LAK on r²SCAN geometries run on amorphous InGaZnO4 of low density (5.24 g/cm³), In atom (bonded to 6 O; 2.97 Å from the defect) at interstitial H (charge -1; as H on metal; nearest metals Ga at 1.6 Å, Zn at 2.4 Å, Zn at 2.4 Å, Zn at 2.8 Å and In at 3.0 Å) (remark: such values missed their lab check, which had only other elements; a learned potential made the glass; usually not the lowest form at this charge) finished: quadrupole coupling constant C_Q of ¹¹⁵In = -156 MHz